Crystal	System	Theory	Remark	Result
amorphous In-Ga-Zn oxide (In:Ga:Zn = 1:4:1)	Ga atom (bonded to 4 O; 3.04 Å from the defect) at an O vacancy (charge +2; the missing O was bonded to 2 Ga and 1 Zn; nearest metals Ga at 2.2 Å, Zn at 2.5 Å, Ga at 2.9 Å, Ga at 3.0 Å and Ga at 3.2 Å)	LAK on r2SCAN geometries	such values missed their lab check; a learned potential made the glass; includes a lasting rearrangement of the glass	⁷¹Ga C_Q -8.7 MHz
am-Ga2O3	Ga atom (bonded to 5 O; 3.86 Å from the defect) at interstitial H (charge -1; as H on metal; nearest metals Ga at 1.6 Å, Ga at 2.0 Å, Ga at 2.7 Å, Ga at 2.9 Å and Ga at 2.9 Å)	LAK on r2SCAN geometries	such values missed their lab check; a learned potential made the glass; usually not the lowest form at this charge	⁷¹Ga C_Q -17.1 MHz
amorphous In-Ga mixed oxide with a molar In-to-Ga ratio of 1:2	Ga atom (bonded to 4 O; to 5 O without the defect; 2.22 Å from the defect) at an O vacancy (charge +2; the missing O was bonded to 2 In and 1 Ga; nearest metals Ga at 2.2 Å, In at 2.5 Å, Ga at 2.5 Å, In at 2.9 Å and In at 3.5 Å)	HSE06 on r2SCAN geometries	such values missed their lab check; a learned potential made the glass	⁷¹Ga C_Q 21.0 MHz
amorphous In-Ga oxide (In:Ga = 1:5)	Ga atom (bonded to 4 O; 2.85 Å from the defect) at interstitial H (charge -1; as a hydroxyl; nearest metals Ga at 2.4 Å, Ga at 2.5 Å, Ga at 2.5 Å, Ga at 2.7 Å and Ga at 2.8 Å)	r²SCAN	such values missed their lab check; a learned potential made the glass; metals trap two of the electrons, and in HSE06 such forms are almost never as stable as charge +1	⁷¹Ga C_Q 12.8 MHz; quadrupolar asymmetry 0.25
amorphous Ga-Zn mixed oxide with a molar Ga-to-Zn ratio of 5:1	Ga atom (neighbours O at 1.79, 1.83 and 1.83 Å; H at 1.59 Å; nearest metal Ga at 3.08 Å; 1.59 Å from the defect) at an O vacancy with two H 2.7 and 4.2 Å away (charge +2; as one H on metal and a hydroxyl; the missing O was bonded to 3 Ga; the metals nearest to the vacant site are Ga at 2.0 Å, Ga at 2.1 Å, Ga at 2.4 Å, Ga at 2.8 Å and Ga at 3.4 Å)	HSE06 on r2SCAN geometries	such values missed their lab check; a learned potential made the glass	⁷¹Ga C_Q 13.9 MHz; quadrupolar asymmetry 0.50
amorphous Ga-Zn mixed oxide with a molar Ga-to-Zn ratio of 2:1	Ga atom (bonded to 4 O at 1.79 to 1.99 Å), quenched structure 3, no defects	HSE06 on r2SCAN geometries	such values missed their lab check; a learned potential made the glass; the sign means little, as η is near 1	⁷¹Ga C_Q 21.4 MHz
amorphous 3:2:1 indium-gallium-zinc oxide	Ga atom (neighbours O at 1.86, 1.88, 1.94 and 2.10 Å; H at 1.63 Å; nearest metal Zn at 3.12 Å; 1.63 Å from the defect) at an O vacancy holding one H (charge +1; as H on metal; the missing O was bonded to 1 In, 2 Ga and 1 Zn; nearest metals Ga at 1.8 Å, In at 2.0 Å, Ga at 2.6 Å, Zn at 3.1 Å and Ga at 3.2 Å)	r²SCAN	such values missed their lab check; a learned potential made the glass	⁷¹Ga C_Q -9.5 MHz; quadrupolar asymmetry 0.40
amorphous 1:3:2 indium-gallium-zinc oxide	Ga atom (bonded to 4 O; 3.38 Å from the defect) at an O vacancy with one H 2.6 Å away (charge -1; as H on metal; the missing O was bonded to 1 Ga and 3 Zn; the metals nearest to the vacant site are Ga at 1.5 Å, Zn at 1.7 Å, Zn at 1.8 Å, Zn at 3.0 Å and Ga at 3.3 Å)	r²SCAN	such values missed their lab check; a learned potential made the glass; metals trap two of the electrons, and in HSE06 such forms are almost never as stable as charge +1	⁷¹Ga C_Q -22.5 MHz; quadrupolar asymmetry 0.26
amorphous Ga-Zn mixed oxide with a molar Ga-to-Zn ratio of 1:1	Ga atom (bonded to 4 O; 2.97 Å from the defect) at an O vacancy (charge 0; the missing O was bonded to 1 Ga and 3 Zn; nearest metals Zn at 1.6 Å, Ga at 1.6 Å, Zn at 1.8 Å, Ga at 3.0 Å and Zn at 3.0 Å)	LAK on r2SCAN geometries	such values missed their lab check; a learned potential made the glass	⁷¹Ga C_Q 20.4 MHz